the gas-phase protolysis Hf(OH)F3 + H2O → Hf(OH)2F2 + HF by ωB97X-D3(BJ) -> Hf-O distance (new bond in the first product) 1.92 Å, Hf-O Mayer bond order (new bond in the first product) 1.02, Hirshfeld charge on the Hf in the first product 0.96 e, H-F distance (new bond in the second product) 0.93 Å, H-F Mayer bond order (new bond in the second product) 0.97
monoclinic hafnium(IV) oxide, vacancy-tungsten pair (V_O–W_Hf), charge 0, spin 1, on the O site with 4 Hf at a mean 2.20 Å, about C1 symmetry, nucleus: O with 1 W at 2.16 Å and 3 Hf at 2.17 to 2.20 Å, 2.16 Å from the atom with the most spin by PBEsol on HSE06 geometries -> isotropic ¹⁷O hyperfine coupling a 1.71 MHz, axial ¹⁷O hyperfine coupling b (A∥ = a + 2b) 2.23 MHz, quadrupole coupling eQVzz/h of ¹⁷O -1.93 MHz, net spin on the atom (in its Voronoi cell) 0.068 electrons
vanadium disilicide (P6_222, no. 180), one S atom captured by the V monovacancy, S next to 6 Si and 1 V, including the vacancy's formation, S taken from S2 gas, removed V referred to the pure element by r²SCAN+rVV10 on rescaled r²SCAN geometries (remark: not checked against measurements) -> solution energy (without zero-point energy) 4.30 eV, solution energy (with zero-point energy from r2SCAN) 4.34 eV
amorphous Ga-Zn oxide (Ga:Zn = 5:1), O atom (bonded to 3 Ga; 3.65 Å from the defect) at interstitial H (charge -1; as a hydroxyl; nearest metals Ga at 2.2 Å, Zn at 2.5 Å, Ga at 2.5 Å, Ga at 2.7 Å and Ga at 3.1 Å) by LAK on r²SCAN geometries (remark: such values missed their lab check; a learned potential made the glass; metals trap two of the electrons; includes a lasting rearrangement of the glass) -> quadrupole coupling C_Q of ¹⁷O 3.47 MHz